Within HSE06, the (010) surface of silver mercury indium sulfide AgHg2InS4 (Cm) (4.1 Å thick) (remark: doubtful: it includes the strain energy of another functional's geometry) is found to have a surface energy of 0.19 J/m2. Within SevenNet-0 (machine-learned potential), the (11-20) surface of CaCu2Al (R3m) (4.2 Å film) is found to have a surface energy of 0.94 J/m2. A neutral tungsten-on-molybdenum antisite defect (site 2 of 3) in tantalum tungsten molybdenum phosphide Ta2W2Mo3P7 (P3m1) (vs. pure elements, 56 atoms/cell) was studied in PBEsol, where its formation energy equals 0.51 eV. The (100) surface of MoAl intermetallic (P4/nmm) (6.4 Å thick) was studied in r2SCAN, where its mean distance to the nearest neighbour equals 2.559 Å, its distance between the film's outermost nuclei equals 4.883 Å and its shortest distance between two atoms equals 2.469 Å. Within r2SCAN, the (100) surface of lead cadmium sulfide Pb2CdS3 (Imm2) (8.4 Å thick) is found to have an electron affinity of 3.40 eV. Within r²SCAN+SOC, a tantalum-for-titanium substitution (14-fold site) in Ti3NbMn4 intermetallic (Pmmm) (on 1 of 12 sublattice sites) is found to have a substitution energy of -0.25 eV. Zn substituting for Si (next to 3 Co, 5 Sc and 1 Si) in Sc3Co2Si3 (Cmcm) (1 in 18) was studied in HSE06, where its substitution energy equals 1.67 eV. Within PBEsol+DMFT, ZnV2O4 (I41/amd) is found to have a largest lasting moment of a d shell in the paramagnet of 1.877 μB and a largest instantaneous moment of a d shell of 2.128 μB. Within HSE06, the (11-20) surface of HSSc (P-6m2) (3.5 Å thick) is found to have a calculated band gap of 1.39 eV. Within r2SCAN, Ca4Ir4LaY3Zn4 (C2) is found to have a formation energy of -0.54 eV/atom. Within optPBE-vdW, Hf3Pt2NiAl3 intermetallic (P-62m) (remark: doubtful: it includes the strain energy of another functional's geometry) is found to have a formation energy of -0.91 eV/atom. Within HSE06, the (010) surface of Bi4S5Se (C2/m) (6.1 Å thick) is found to have a calculated smallest direct gap of 1.292 eV.